First-principles data

unsupported 6-cation-layer (010) slab cleaved from ferroelectric o-HfO2 (Pca21), [001] polar axis, added O coverage of 2 per 26 Å² on each face, bound as peroxide / one-shot HSE06 on r2SCAN+rVV10 orbitals and geometries (remark: not checked against measurements; the k-mesh can miss a band edge) / higher of the two faces' vacuum levels minus the valence band edge energy: 8.81 eV / E_vac − E_VBM at the surface with the lower E_vac: 7.52 eV / electron affinity of the surface with the higher vacuum level: 4.39 eV / electron affinity χ at the face with the lower vacuum level: 3.09 eV / theoretical bandgap (counting any surface states): 4.43 eV
a free-standing (001) film of 6 cation layers cut from tetragonal (P42/nmc) Hf0.5Zr0.5O2, indexed on a 3.6 × 3.6 × 5.2 Å cell, Hf and Zr in alternate planes, with 2 × (O replaced by NH) on each face per 26 Å² cell / r2SCAN+rVV10 (remark: not checked against measurements; it may have no barrier to the lower form; sensitive to the arrangement of H; only metastable; the k-mesh can miss a band edge) / ionisation energy I (mean of top and bottom faces): 4.52 eV / depth of the conduction band minimum below the vacuum level, averaged over both faces: 1.73 eV / theoretical bandgap (counting any surface states): 2.79 eV
a free-standing (011) film of 8 cation layers cut from monoclinic (P21/c) ZrO2, with 1 × (O replaced by NH) on each face per 38 Å² cell / r2SCAN+rVV10 (remark: the same calculation in HSE06 missed its lab check; sensitive to the arrangement of H; the k-mesh can miss a band edge) / ionization energy from the bulk VBM averaged over both surfaces: 6.33 eV